First-principles data

At the LDA (VWN) level, SnZnMg in #216 shows a near-Fermi-level density of states (DOS, window half-width ≈ 0.2 eV) of 0.239 states/eV per atom and an average v_F of 9.158 10⁵ m/s. According to BLYP, In2La3 in #71 (biaxial ε_∥ = -2.4%, (010) plane) (remark: doubtful: it relaxed to a cell whose proportions differ from the given one's by over 8%) has a near-Fermi-level density of states (DOS, window half-width ≈ 0.2 eV) of 1.157 states/eV per atom, a strain-induced change in total energy of 7.579 meV atom⁻¹ and a mean biaxial stress (tension positive) of -1.481 GPa. According to HSE06, Rh2BaGeAs in #107 has a near-Fermi-level density of states (DOS, window half-width ≈ 0.2 eV) of 0.323 states/eV per atom, a Voigt–Reuss–Hill shear modulus of 45.56 GPa, a Hill Young's modulus E_H of 114.3 GPa, an elastic stiffness coefficient c11 of 164.7 GPa, an elastic stiffness coefficient c12 of 59.10 GPa and an elastic stiffness coefficient c13 of 49.57 GPa. According to HSE12s+SOC, CuIr2Ba in #160 (biaxially strained by -3.6% in the (0001) plane, cell otherwise fixed) has a near-Fermi-level density of states (DOS, window half-width ≈ 0.2 eV) of 0.703 states/eV per atom, an average v_F of 3.428 10⁵ m/s, a strain-induced change in total energy of 68.48 meV atom⁻¹ and a mean biaxial stress (tension positive) of -14.74 GPa.